Computed values

Compound & System & Method & Remark & Areal density of contacts from the film's Ti to the electrode's O [per nm²] & Shortest length of contacts from the film's Ti to the electrode's O [Å] & Mean length of contacts from the film's Ti to the electrode's O [Å] & Areal density of contacts from the film's O to the electrode's Sr [per nm²] & Shortest length of contacts from the film's O to the electrode's Sr [Å] & Mean length of contacts from the film's O to the electrode's Sr [Å] \\
\hline
shorted capacitor of tetragonal (P4mm) BaTiO3 (001) on SrO-ended SrRuO3(001) and under TiN(001) & 17 cation planes thick, ending in TiO2, cubic perovskite SrRuO3 and rock-salt TiN strained to fit the film, abrupt single-domain model, polarized away from the top interface, reached by spontaneous reversal from the opposite polarity, at the interface that the polarization points toward & r²SCAN+rVV10 & not checked against measurements; the top electrode is strained by up to 6.1% & 6.4 & 1.81 & 1.81 & 25.4 & 2.85 & 2.85 \\